First-principles data

## zinc-blende aluminum monophosphide, V_Al^0 center, P-rich limit, 32-atom supercell
vdW-DF-cx results
remark: doubtful: it includes the strain energy of another functional's geometry
formation enthalpy: 3.82 eV

## InGa2Al3N6 (space group P3m1), In_i^0 center, supercell of 36 atoms
GGA-PBEsol results
remark: doubtful: the moment doesn't fit the electron count, so bands are partly filled on this k-mesh
net spin magnetic moment per cell: 0.505 μ_B
largest local magnetic moment (spin contribution): 0.088 μ_B

## WTeMo2O12 (space group Imm2)
PET-MAD-S 1.6 (machine-learned potential) results
cell volume per atom: 13.7 Å^3/atom

## Ta8Si7C (space group Fm-3m)
PET-OMat-S (machine-learned potential) results
Voigt–Reuss–Hill shear modulus: 49.11 GPa
isotropic Young's modulus in the Voigt–Reuss–Hill (VRH) scheme: 134.2 GPa
C11: 312.2 GPa
C12: 94.21 GPa
C44: 26.89 GPa
highest Γ-point phonon frequency of the simulation cell: 564.7 1/cm